First-principles data

According to PBE+D3(BJ), a sheet of rhombohedral Bi2Se3 (R-3m) (2 layers) has an ionization potential of 5.58 eV.